Calculated properties

Task: estimate the PBE+D3(BJ) result for WMoS3Te (P3m1).
Answer: lattice constant a 3.234 angstrom and length of lattice vector c 24.93 angstrom

Task: estimate the DFT-PBE result for Ga at the Cd position (GaCd) in CdTe (cadmium(II) telluride) (1 of 16 replaced).
Answer: lattice constant a 6.599 angstrom, mean distance between the dopant and its 4 nearest neighbours 2.822 angstrom and lattice volume change on a per-atom basis 0.160 %